Calculated properties

Formula  Symmetry  Theory  Incompressibility [GPa]
CuNb2O6  I222  r2SCAN+U  170
Co6AlGe  P4/mmm, #123  r2SCAN  196
Zn2GeP2Te  I-4m2, #119  r2SCAN+rVV10  73
Ga5Al5BiSb7As2  P1, #1  r2SCAN  57
ReRu2Al3Ge2  P4/mmm, #123  r2SCAN  204
CsSnBi  C2221, #20  r2SCAN  12
iron(IV) fluoride  Fdd2, #43  r2SCAN+U  33
RbFeN2  Fd-3m, #227  r2SCAN  125